An In atom (bonded to 4 O; 3.63 Å from the defect) at an O vacancy holding one H (charge +1; as H on metal; the missing O was bonded to 3 In; nearest metals In at 2.0 Å, In at 2.0 Å, In at 2.2 Å, Zn at 3.3 Å and In at 3.6 Å) in amorphous In-Zn mixed oxide with a molar In-to-Zn ratio of 5:1 was studied in LAK on r²SCAN geometries (remark: such values missed their lab check, which had only other elements; a learned potential made the glass), where its ¹¹⁵In quadrupolar coupling constant C_Q equals 270 MHz.